DFT results

Q: What does r²SCAN+D3(BJ) give for the (110) surface of fergusonite LuNbO4 [C2/c] (4.7 Å film)?
A: The CBM depth below vacuum is 2.27 eV.

Task: estimate the vdW-DF3-opt1 result for a two-dimensional structure of VSe$_2$H [No. 160] (number of layers: 5) (remark: doubtful).
Answer: CBM depth below vacuum 4.70 eV

Task: estimate the DFT (PBEsol) result for a (1 0 0) slab of ZnInScSe$_3$ [No. 11] (slab thickness = 14.6 Å).
Answer: CBM depth below vacuum 4.04 eV

Task: estimate the r2SCAN meta-GGA result for the (100) surface of RbLiZnO2 [I-4m2] (5.2 Å film).
Answer: CBM depth below vacuum 2.24 eV